DFT results

Ba1 Cs2 Sn1 Te4 (I4̄2m)
functional: r2SCAN+rVV10
highest hole effective mass in any crystal direction: 1.75 m_0
energy separation to the next band at the valence band maximum: 0.00 eV
closest approach in energy of the next band to the lowest conduction band in the vicinity of the CBM: 1.52 eV
minimum splitting between the top two valence bands near the VBM: 0.00 eV
energy of the lowest opposite-spin conduction state above the conduction band minimum: 0.00 eV
abs(Ev↑ − Ev↓): 0.00 eV

Mg4 Sr1 Zn1 (Cmcm)
functional: DFT (r2SCAN)
cell volume per atom: 25.3 A^3/atom

B2 Cs1 O6 Pa1 (Pmn2₁)
functional: r2SCAN, of the electrons alone, at long wavelengths
n: 1.733
birefringence Δn: 0.036

Na2PdAs2 (Cmcm)
functional: DFT (r2SCAN)
theoretical energy gap: 0.38 eV

Sr1 Tl4 (I4/mmm)
functional: DFT (r2SCAN)
formation energy: -0.20 eV per atom

In1 Mg1 Pt1 (F4̄3m), wavelength: 633, thickness: 10
functional: PBEsol, from the optical spectrum
intraband plasma energy ħω_p: 7.10 eV

Cs1 Mo1 Nb1 O6 (Imma)
functional: DD-r2SCANH with spin-orbit coupling
DD-r²SCANH Eg(min. direct) − Eg(fundamental): 0.15 eV

La2 N4 Os1 (I4/mmm)
functional: DFT (r2SCAN)
cell volume per atom: 13.8 A^3/atom

KNa2(IO3)3 (P3c1)
functional: DD-r2SCANH with spin-orbit coupling
theoretical energy gap: 5.25 eV

Ca1 O3 Pb2 (Immm)
functional: DFT (r2SCAN)
crystallographic density Dx: 8.46 g/cc
energy relative to competing phases: 170 meV atom⁻¹
cohesive energy of the solid: 4.44 eV per atom

Cd1 Cs1 Sb1 (P6₃/mmc)
functional: hybrid DFT (HSE06)
theoretical energy gap: 0.75 eV

Ge1 H3 K1 (P2₁/m)
functional: r2SCAN+rVV10
cell volume per atom: 16.1 A^3/atom

Al3 Ca2 Si4 (Cmc2₁)
functional: DFT (r2SCAN)
magnetization M: 0.00 μB per atom

LiGe2As3 (Cc)
functional: r2SCAN+D4
electron effective mass: 0.23 m_0

Ir1 Rh1 S1 Se2 (P2₁/m), temperature: 300
functional: Boltzmann equation in PET-MAD, on a structure that the potential relaxed and DFT didn't
ratio of coherences' conductivity κC to total lattice thermal conductivity at 300 K (Boltzmann equation, machine-learned force field): 3 %
4ph share of the total scattering rate of heat-carrying phonons at 300 K (phonon BTE with an ML potential): 3 %
phonon mean free path at 50% cumulative lattice thermal conductivity at 300 K (BTE, machine-learning potential): 24.3 nm

Sr4As2O (I4/mmm)
functional: DFT (PBEsol)
cell volume per atom: 26.7 A^3/atom